DFT results

r2SCAN predicts that Zn₂FeHf₈ (C2/m) has a ρλ figure of merit along the worst transport axis of 34.7 ×10⁻¹⁶ Ω m² and a spin polarization P of the electric current of 19 %.
r2SCAN predicts that copper phosphate (P-3m1) has an enthalpy of formation of -1.54 eV atom⁻¹. Experimentally, Cu3(PO4)2 (P-1) has a formation enthalpy of -2231.4 kJ/mol, or -1.779 eV/atom (298 K).
HSE06 gives Rb3Y2PuSe6 (C2/m) a computed electronic band gap of 2.30 eV.
r2SCAN predicts that AlTa₂ZrC₂ (P6₃/mmc) has a C_abs/V of a small sphere in water (400–700 nm) of 12 μm²/μm³ and a C_abs/V of a small sphere in water (700–1350 nm) of 4.4 μm²/μm³.
r²SCAN+rVV10 gives cesium dibromoiodide (R-3m) a ΔE_hull of 122 meV/atom, a cohesive energy per atom of 2.31 eV atom⁻¹, a volumetric mass density of 2.94 g/cm^3 and a SOC-corrected formation energy of -1.014 eV atom⁻¹. As measured, CsIBr2 (orthorhombic, Pnma) has a density of 4.2 g/cm³.
r2SCAN gives InNi₆Ti (P4/mmm) an ωp of 3.03 eV, an rms band velocity at the Fermi level of 2.59 ×10⁵ m/s, a product of resistivity and mean free path of 17.9 ×10⁻¹⁶ Ω m², an ωp,min of 2.72 eV, a maximum plasma energy ħω_p of 3.17 eV and a resistivity–mean free path product along the best axis of 17.0 ×10⁻¹⁶ Ω m².
r2SCAN gives Bi₄Pd₁₅Ca (P4/mmm) a dNN(Pd–Bi) of 2.81 Å, a Pd–Pd nearest-neighbor distance of 2.84 Å and a dNN(Ca–Pd) of 2.90 Å.
r2SCAN gives CoCuRbSe₃ (P2₁/m) a dNN(Cu–Se) of 2.36 Å, a dNN(Co–Se) of 2.37 Å and a dNN(Rb–Se) of 3.45 Å.
HSE06 gives Ba2InBiSb (P21/m) a computed electronic band gap of 0.00 eV.
r2SCAN gives DyCo(CN)6 (P63/mmc) (remark: 4f levels left out) a ΔE_hull of 237 meV/atom and a volumetric mass density of 2.03 g/cm^3.
r2SCAN gives Ta8W (I4/mmm) a ρλ figure of merit along the worst transport axis of 8.10 ×10⁻¹⁶ Ω m².
HSE06 gives Rb2BaCdP2 (Pmc21) a computed electronic band gap of 0.75 eV.
r²SCAN with spin–orbit coupling predicts that molybdenum(VI) oxide (P6/mmm) has a spin splitting of the valence band of 0.00 meV, a linear-in-k valence-band spin-splitting parameter of 0.00 eV Å, a conduction-electron spin splitting of 0.00 meV and a spin-splitting parameter α of the conduction band of 0.00 eV Å.
r2SCAN predicts that Re₃Ho₂Si₅ (P4/mnc) has a volume per atom of 16.4 Å^3/atom.
r2SCAN predicts that SrAu6In4 (P-6) has an Au 5d electron count per atom (filled states) of 9.7, an Au 5d-band center vs. EF (occupied states) of -4.73 eV, an In 5s electron count per atom (filled states) of 1.4, an In 5s-band center vs. EF (occupied states) of -5.56 eV, an In 5p electron count per atom (filled states) of 2.3 and an In 5p-band center vs. EF (occupied states) of -3.49 eV.
r2SCAN gives Au₄Tm (I4/m) a reflectivity for light of wavelength 450 nm of 56 %, a reflectivity for light of wavelength 550 nm of 60 %, a reflectivity for light of wavelength 633 nm of 60 % and a reflectivity for light of wavelength 650 nm of 60 %.